First-principles data

According to vdW-DF-cx, ZrSe3 (space group P21/m) has a formation enthalpy of -1.10 eV per atom.

According to r2SCAN, ReRu3Si2 (space group P4/mmm) has a formation enthalpy of -0.44 eV per atom.

At the r2SCAN+rVV10 level, Pb₃Mg₄TiO₁₂ (space group No. 1) shows a formation enthalpy of -2.19 eV per atom.

At the r2SCAN level, α-Sr₂V₂O₇ (space group No. 2) shows a formation enthalpy of -3.03 eV per atom.

At the PBE level, Lu (space group P63/mmc) shows a formation enthalpy of 0.00 eV per atom.

According to optB88-vdW, SiTe (space group No. 160) has a formation enthalpy of 0.19 eV per atom.

At the HSE06+D3 level, TiOBr₂ (space group No. 12) shows a formation enthalpy of -1.97 eV per atom.

According to r2SCAN, RaRh₂ (space group No. 212) has a formation enthalpy of -0.10 eV per atom.